[CCSD(T)//ωB97X-D3(BJ)] the gas-phase dissociative ionization e⁻ + BHCl → BH⁺ + Cl + 2 e⁻ (remark: not checked against measurements): minimum energy thermochemically required for the reaction at 0 K = 14.06 eV